First-principles data

1. Sc5ZrIn4 in P4/mmm: DFT-PBEsol mean density of states in a window of roughly ±0.2 eV centred on EF 0.874 states/eV per atom
2. KCuS(001) surface in Pnma, 12.4 Å film: r2SCAN+D3(BJ)-ATM ionization energy 3.87 eV
3. Al5P2As2Sb(11-20) surface in R3m, 8.0 Å film: HSE12 ionization energy 5.74 eV
4. Co4NiPtAl6 in C2/m: DFT (r2SCAN) Poisson's ratio (Hill) 0.257, polycrystalline longitudinal elastic wave velocity vl 6.548 km/s, isotropic aggregate VS 3.744 km/s, θD from elastic constants 540.2 K
5. PdNi in C2/m, (001) surface, 17.3 Å film: WC magnetic moment 0.53 μB/atom
6. MgZrRh in P4/nmm, (100) surface, 6.5 Å film: HSE12s mean density of states in a window of roughly ±0.2 eV centred on EF 0.524 states/eV per atom
7. BaMgAgGe2(100) surface in I-4m2, 6.8 Å film: PET-OMAD-S (machine-learned potential) surface energy per unit area 0.86 J/m^2
8. CoAu8 in I4/mmm: EAM (force field) (remark: not the ground state) bulk modulus B 174 GPa
9. diyttrium carbide (Y2C) in P-3m1, (11-20) face, 7.1 Å film: r2SCAN+SOC (remark: doubtful: it includes the strain energy of another functional's geometry) surface energy per unit area 1.18 J/m^2
10. Pb6STe5 in P-1, neutral point defect Va_Pb (next to 2 S and 4 Te), 24-atom cell, from the pure elements: DFT (LDA) (remark: doubtful: it includes the strain energy of another functional's geometry) formation energy 2.33 eV
11. Ba2Mg6In in C2/m, point defect La_Ba, 1 in 8: SOGGA mean density of states in a window of roughly ±0.4 eV centred on EF 0.663 states/eV per atom
12. RhCo2(100) surface in P4/nmm, 3.9 Å film: hybrid DFT (HSE06) calculated Eg 0.00 eV